First-principles data

rev-vdW-DF2 gives a sheet of SnGeSSe (space group Pmc21) (3 layers) (remark: doubtful) an electron affinity of 4.40 eV.

DFT (r2SCAN) gives a Zn atom occupying a Ga lattice site (Zn_{Ga}) (next to 2 Ga and 10 Pt) in Pt5Ga3 (space group #65) (on 1 of 12 sublattice sites) a ΔE_sub of -0.18 eV.

DFT (PBEsol) predicts that the rock-salt zirconium(III) nitride(110) surface (space group #225) (film 8.1 angstroms in thickness) has a WF of 2.97 eV. Measurements on ZrN (Fm-3m) find a work function of 3.9 eV.

SCAN predicts that Ca2Pd3Ge (space group #166) has a density of states within about 0.4 eV of the Fermi energy of 0.350 states/eV per atom.

EAM (force field) predicts that W5Re2 (space group #12) has a G_VRH of 199.1 GPa and an aggregate Young's modulus Y (VRH) of 517.0 GPa.

DFT (r2SCAN) gives the (110) surface of BeAlB (space group F-43m) (8.7 Å film) a theoretical band gap of 0.00 eV.

DFT (PBE) gives Al substituting for Si in MnP-type NiSi (space group Pnma) (1 in 16) a ΔE_sub of -0.10 eV.

HSEsol predicts that NaCrSe2 (space group #166) has a highest spin magnetic moment among all atomic sites of 3.256 μB. When it is measured, the ordered moment is 2.3 μB (for Cr, neutron diffraction).

DFT (PBE) predicts that In2GaAs3 (space group #156) has a ΔEf of -0.25 eV/atom.

DFT (LDA) predicts that a F atom occupying an O lattice site (F_{O}) in stishovite (silicon(IV) oxide) (on 1 of 16 sublattice sites) (remark: doubtful: it includes the strain energy of another functional's geometry) has a ΔE_sub of 4.91 eV.

rSCAN predicts that PbSi5Ge4C2 (space group #8) has a density of states within about 0.4 eV of the Fermi energy of 0.089 states/eV per atom.

revPBE gives the BaFe2P2(101) surface (space group #139) (film 14.5 angstroms in thickness) (remark: doubtful: it includes the strain energy of another functional's geometry) a surface energy γ of 1.27 J/m².

DFT (PBEsol) predicts that La2H5 (space group I41/amd) has an a of 5.509 angstrom and a c lattice constant of 11.24 angstrom.

DFT (r2SCAN) gives the CsGaS2-mC16(001) surface (space group #15) (film 8.3 angstroms in thickness) an electron affinity of 2.36 eV.

DFT (r2SCAN) gives ZrTiNbN3 (space group C2) an a of 5.405 angstrom, a unit cell dimension b of 9.426 angstrom, a c lattice constant of 3.118 angstrom, a ρ of 7.010 g/cm^3, an average nearest-neighbor distance of 2.174 angstrom and a mean separation ⟨d⟩ between zirconium and its 6 closest neighbors of 2.227 angstrom.

rev-vdW-DF2 gives a two-dimensional structure of BiCrS2Br2 (space group #25) (1L) a ΔEf of -0.65 eV/atom.